Computed values

At the LDA on r2SCAN geometries level, 1/2[1-11](011) slip in Sn (I41/amd, no. 141) (remark: not checked against measurements) shows a unstable stacking fault energy (relaxed only along the normal) of 369 mJ/m². At the RPBE on r2SCAN geometries level, slip along [0001] on the (01-10) plane of WC (P-6m2, no. 187) (remark: not checked against measurements) shows a unstable stacking fault energy (relaxed only along the normal) of 2801 mJ/m². At the HSE06 on r2SCAN geometries level, slip by 1/6[11-2] on (111) in AlAs (F-43m) (in the glide set, under 3% tensile strain along the plane's normal, counting the work against that constant stress) (remark: not checked against measurements) shows a unstable stacking fault energy (relaxed only along the normal) of 1258 mJ/m² and a fault energy after the whole slip (relaxed only along the normal) of 15.2 mJ/m². According to RPBE on r2SCAN geometries, 1/2[1-11](110) slip in RuAl (Pm-3m, no. 221) (2% biaxial compressive strain in the plane) (remark: not checked against measurements) has a unstable stacking fault energy (relaxed only along the normal) of 1020 mJ/m² and a fault energy after the whole slip (relaxed only along the normal) of 567 mJ/m². At the HSE06 on r2SCAN geometries level, slip by 1/6[11-2] on (111) in Ge (Fd-3m) (in the glide set, under 2% tensile biaxial strain in the plane) (remark: not checked against measurements) shows a unstable stacking fault energy (relaxed only along the normal) of 1602 mJ/m² and a fault energy after the whole slip (relaxed only along the normal) of 73.0 mJ/m². According to DFT-r2SCAN, 1/3[1-100](0001) slip in SiC (P63mc, no. 186) (glide set) (remark: not checked against measurements) has a unstable stacking fault energy (relaxed only along the normal) of 3107 mJ/m², a fraction of the slip at the energy's maximum (relaxed only along the normal) of 0.5, a greatest restoring stress (relaxed only along the normal) of 55.39 GPa and a fault energy after the whole slip (relaxed only along the normal) of -47.6 mJ/m². According to PBEsol on r2SCAN geometries, slip by 1/2[110] on (001) in Cu (Fm-3m) (remark: not checked against measurements) has a unstable stacking fault energy (relaxed only along the normal) of 885 mJ/m². According to PBEsol on r2SCAN geometries, slip by 1/2[1-10] on (111) in CdTe (F-43m) (in the shuffle set, under 2% tensile biaxial strain in the plane) (remark: not checked against measurements) has a unstable stacking fault energy (also relaxed sideways) of 418 mJ/m². According to LDA on r2SCAN geometries, 1/2[1-11](110) slip in CuPd (Pm-3m, no. 221) (remark: not checked against measurements) has a unstable stacking fault energy (relaxed only along the normal) of 503 mJ/m² and a fault energy after the whole slip (relaxed only along the normal) of 162 mJ/m². At the LDA on r2SCAN geometries level, 1/6[11-2](111) slip in InP (F-43m, no. 216) (glide set, p = 2×10²⁰ cm⁻³) (remark: not checked against measurements) shows a unstable stacking fault energy (relaxed only along the normal) of 1115 mJ/m² and a fault energy after the whole slip (relaxed only along the normal) of 22.1 mJ/m². According to PBEsol on r2SCAN geometries, slip by 1/2[1-10] on (111) in ZnSe (F-43m) (in the glide set) (remark: not checked against measurements) has a unstable stacking fault energy (relaxed only along the normal) of 2475 mJ/m². According to LDA on r2SCAN geometries, 1/2[1-10](111) slip in AlSb (F-43m, no. 216) (shuffle plane, 3% compression along the slip-plane normal, work done against that constant stress included) (remark: not checked against measurements) has a unstable stacking fault energy (also relaxed sideways) of 700 mJ/m².